Crystal; Case; Method; Remark; Result
SiOCN (amorphous, 11 at% H, model formula Si40O40N18C10H14); reaction Si-N + HF → Si-F + H-N of one molecule with one Si-N bond, at one 1.73 Å bond picked for a low transition state, with the attacked Si bonded to 2 O, 1 N and 1 C, and the leaving N to 3 Si at angles of 107° and 135° to the bond, in the product; r²SCAN+rVV10; "the glass is a bond-switching model; the attacked bond doesn't fully break"; "d(Si–N) between the attacked and leaving atoms 1.94 angstrom; Si···F separation of the attacked centre and the guest molecule's F 1.71 angstrom; separation between the incoming molecule's F and the transferred H 2.02 angstrom; N···H distance (leaving atom to transferred atom) 1.03 angstrom"
silicon-rich a-SiN:H ([H] = 13 at.%, cell composition Si52N56H16); reaction Si-N + H2O → Si-OH + H-N of one molecule with one Si-N bond, at one 1.75 Å bond picked for a low transition state, with the attacked Si bonded to 3 N and 1 Si, and the leaving N to 1 H and 2 Si at angles of 109° and 123° to the bond, with the molecule beside it, before it reacts; r²SCAN+rVV10; the glass is a bond-switching model; "d(Si–N) between the attacked and leaving atoms 1.75 angstrom; Si···O separation of the attacked centre and the guest molecule's O 3.41 angstrom; separation between the incoming molecule's O and the transferred H 0.97 angstrom; N···H distance (leaving atom to transferred atom) 3.92 angstrom"